Simulation summary

compound	space group	system	method	total magnetic moment per atom [Bohr magnetons per atom]
C8H5NiS5	P2_1	at 3 GPa	HSE06+D3(BJ)	0.05
Co2 Ni3 Pt1	P3m1	ε_biax = -2.4% in the (0001) plane	GGA-PBEsol	0.91
C10H8Cl2CuI2N2	P-1	uniaxially strained by +1.5% along [100], zero transverse strain	r²SCAN	0.04
U4ReOsAl6	P-3m1	-	MS-B86bl	0.75